Computed values

HSE06@PBE run on Li2HgGeO4 (C222_1), +3% strain along the [010] axis, no transverse cell relaxation finished: calculated direct band gap = 2.956 eV
HSE06@PBE run on SiGeN2O (P2_1) finished: calculated direct band gap = 5.482 eV